Calculated properties

compound  system  functional  remark  segregation energy from an interstitial site in bulk WSi2 (negative if bound) [eV]
interstitial H at the (103)[010] symmetric tilt grain boundary in C11b WSi$_2$  lowest-energy interstitial site, one solute atom per 1.00 nm²  r2SCAN  not checked against measurements  -0.08